LaYNi2Al4 (Amm2, #38); DFT (r2SCAN); interband ε2 (3 eV): 13; interband ε2 (5 eV): 8.9
SmRu4B4 (I41/acd, #142); DFT (r2SCAN); interband ε2 (3 eV): 17; interband ε2 (5 eV): 8.6
Mg2Ni12P7 (P-6, #174); DFT (r2SCAN); interband ε2 (0.5 eV): 74; interband ε2 (0.75 eV): 48; interband ε2 (1 eV): 38; interband ε2 (1.25 eV): 26; interband ε2 (1.5 eV): 19; interband ε2 (2 eV): 15
La2Sc2Ge2C (I4/mmm, #139); DFT (r2SCAN); interband ε2 (0.5 eV): 19; interband ε2 (0.75 eV): 19; interband ε2 (1 eV): 15; interband ε2 (1.25 eV): 22; interband ε2 (1.5 eV): 23; interband ε2 (2 eV): 13
Sc3In2Se6 (C2/m, #12); r2SCAN+rVV10; interband ε2 (3 eV): 14; interband ε2 (5 eV): 10
Ta4MoMn (P4/mmm, #123); DFT (r2SCAN); interband ε2 (3 eV): 22; interband ε2 (5 eV): 14
ScZrPd (Cmcm); DFT (r2SCAN); interband ε2 (0.5 eV): 76; interband ε2 (0.75 eV): 70; interband ε2 (1 eV): 50; interband ε2 (1.25 eV): 36; interband ε2 (1.5 eV): 27; interband ε2 (2 eV): 21
Nb3Ru2Ir (Cmmm, #65); DFT (r2SCAN); interband ε2 (0.5 eV): 56; interband ε2 (0.75 eV): 20; interband ε2 (1 eV): 13; interband ε2 (1.25 eV): 12; interband ε2 (1.5 eV): 19; interband ε2 (2 eV): 38